First-principles data

amorphous InGaZnO4 of low density (5.53 g/cm³), O atom (bonded to 1 In, 1 Ga and 1 Zn; 3.77 Å from the defect) at an O vacancy holding one H (charge -1; as H on metal; the missing O was bonded to 2 In, 1 Ga and 1 Zn; nearest metals Zn at 1.9 Å, Ga at 2.0 Å, In at 2.6 Å, In at 2.8 Å and Ga at 3.2 Å) by r²SCAN (remark: not checked against measurements; a learned potential made the glass; metals trap two of the electrons, and in HSE06 such forms are almost never as stable as charge +1; without the cell's charged background, about 0.2 eV higher per unit of positive charge; with the core hole its sign may differ) → initial-state O 1s binding-energy shift (relative to its element's mean in the defect-free film) -0.21 eV, initial-state O 1s binding-energy shift (relative to the same atom without the defect) -0.03 eV